Q: What does MACE-MPA-0 (machine-learned potential) give for tetragonal NiCdInZn (P4mm, no. 99)?
A: The lowest optical-branch frequency at the BZ center (negative for an imaginary mode) is 69.51 cm^-1.

Task: estimate the LDA result for Au3CdSn (P3m1) (+2.4% shear strain between [11-20] and [0001]).
Answer: near-Fermi-level density of states (DOS, window half-width ≈ 0.2 eV) 0.262 states/eV per atom, energy difference ΔE with respect to the unstrained lattice 1.185 meV per atom and shear stress σs 0.794 GPa

Q: What does rigid-ion Morse (force field) give for MnZnTiO4 (Imma) (+1.5% uniaxial strain along [001], other dimensions held)?
A: The energy difference ΔE with respect to the unstrained lattice is 1.663 meV per atom and the σ_uniaxial (tensile > 0) is 3.115 GPa.

Q: What does PBEsol give for monoclinic VCuCl2F (C2/m, no. 12) (remark: doubtful: it relaxed to a cell whose proportions differ from the given one's by over 8%)?
A: The total magnetic moment per atom is 0.00 μB/atom.

Task: estimate the PET-OMat-S (machine-learned potential) result for PtPdNi2Si4 (Pm).
Answer: cell volume per atom 13.7 Å³ per atom

Task: estimate the PBE result for cubic PbSnO3 (Pm-3m, no. 221) (at 20 GPa) (remark: without LO-TO splitting).
Answer: highest phonon wavenumber at q = 0 (without LO–TO splitting) 791 cm^-1

Q: What does PBE+D3(BJ) give for monoclinic ordered MoS1.25Se0.75 (Pm, no. 6) (-0.8% biaxial strain in the (001) plane)?
A: The directional harmonic mean hole mass ⟨1/mh*⟩⁻¹ is 0.847 mₑ, the energy difference ΔE with respect to the unstrained lattice is 2.057 meV per atom and the half-trace of the in-plane stress tensor (compression negative) is -2.101 GPa.

Task: estimate the MACE-MPA-0 (machine-learned potential) result for a two-dimensional structure of SnSSe.
Answer: lowest optical-branch frequency at the BZ center (negative for an imaginary mode) 136.1 cm^-1